Calculated properties

rev-vdW-DF2 on r²SCAN+rVV10 geometries gives one Re atom on free-standing monolayer 1H-MoS2 with Nb in place of one Mo (remark: the same calculation in r2SCAN+rVV10 missed its lab check) an energy relative to the free atom (at the transition state for passing through) of -1.14 eV and an energy relative to an adatom on the pristine sheet (at the transition state for passing through) of 0.72 eV.

r²SCAN+rVV10 on rev-vdW-DF2 geometries predicts that lone strontium atom on a free-standing one-layer 1H-NbS2 membrane with one vacant S column (two S atoms missing) (remark: this method missed its lab check; noisy, as this method makes the sheet falsely magnetic) has an energy relative to the free atom (at the transition state for passing through) of -1.49 eV and an energy relative to an adatom on the pristine sheet (at the transition state for passing through) of 3.83 eV.

RPBE-D3(0) on r²SCAN+rVV10 geometries gives one Br atom on free-standing monolayer 1H-WSe2 with two Se vacancies, one in each face and as close as they can be (remark: r2SCAN+rVV10 missed the one such barrier measured; bonds of the sheet break open; new bonds form within the sheet; an electronic state is unsure; partly strain, at r2SCAN+rVV10's lattice constant) an energy relative to the free atom (at the transition state for passing through) of 1.12 eV, an energy relative to ½ Br2 (at the transition state for passing through) of 2.24 eV and an energy relative to an adatom on the pristine sheet (at the transition state for passing through) of 2.02 eV.

RPBE on r²SCAN+rVV10 geometries predicts that one Hf atom on suspended single-layer 1H-WSe2 with one O substituting for Se on the upper side (remark: the same calculation in r2SCAN+rVV10 missed its lab check; the top is a crossing of two electronic states; the highest hop lies on one face, not in the crossing) has an energy relative to the free atom (at the transition state for passing through) of -0.75 eV and an energy relative to an adatom on the pristine sheet (at the transition state for passing through) of 0.23 eV.